Simulation summary

DFT-PBEsol gives RuCu₈ (I4/mmm) an elastic constant C33 of 212.7 GPa, an elastic constant C44 of 95.26 GPa, a Poisson's ratio (Hill average) of 0.363, a longitudinal speed of sound in a polycrystal of 5.142 km/s, a transverse speed of sound in a polycrystal of 2.387 km/s and an elastic Debye temperature of 353.3 K. DFT-PBEsol gives Mg2Rh4GaSi (P4/mmm) a density of states within about 0.2 eV of the Fermi level of 0.183 states/eV per atom, a shear modulus (Hill average) of 95.82 GPa, a Young's modulus (Hill average) of 245.6 GPa, an elastic constant C11 of 316.8 GPa, an elastic constant C12 of 125.0 GPa and an elastic constant C13 of 123.4 GPa. DFT-r2SCAN predicts that Li3SbSe3S (Cm) has a lowest optical phonon at the zone centre (negative if imaginary) of 65.15 cm⁻¹. DFT-r2SCAN gives LaFe₂Ge₂ (I4/mmm) (+1.6% [100] uniaxial strain) a volume of 17.3 Å³ per atom. PET-OMat-S (machine-learned potential) predicts that Au₃Ag₂Sn (R32) has an elastic constant C44 of 24.31 GPa, a Poisson's ratio (Hill average) of 0.407, a longitudinal speed of sound in a polycrystal of 2.981 km/s, a transverse speed of sound in a polycrystal of 1.178 km/s and an elastic Debye temperature of 149.4 K. DFT (LDA) predicts that LiScPtSn (F4̄3m) (biaxial ε_∥ = +2%, (001) plane) has an energy relative to the unstrained cell of 6.229 meV/atom and a mean in-plane stress, positive in tension of 3.087 GPa. SevenNet-l3i5 (machine-learned potential) gives V2CSn MAX phase (P63/mmc) an elastic constant C44 of 44.56 GPa, a Poisson's ratio (Hill average) of 0.363, a longitudinal speed of sound in a polycrystal of 5.590 km/s, a transverse speed of sound in a polycrystal of 2.595 km/s and an elastic Debye temperature of 363.4 K. DFT-PBEsol predicts that Al5AsSb4 (Imm2) has a bulk modulus of 57 GPa. PET-OMAD-S (machine-learned potential) predicts that CdHg₂Zn₂Se₅ (R3m) (+3.6% equibiaxial strain in (0001), other strain components zero) (remark: without LO-TO splitting) has a highest zone-center phonon of 206 cm⁻¹. DFT-r2SCAN predicts that Sc2S2Se (Immm) has a volume of 22.8 Å³ per atom. DFT-r2SCAN gives WNbCu₃Al₃ (P4mm) a volume of 14.2 Å³ per atom. HSE06+D3 gives Cl (I4/m) (remark: doubtful: two programs disagree under rVV10) a density of 1.633 g/cm³. When Cl2 (solid, Cmce) is measured, the density is 2.03 g/cm³ (solid state).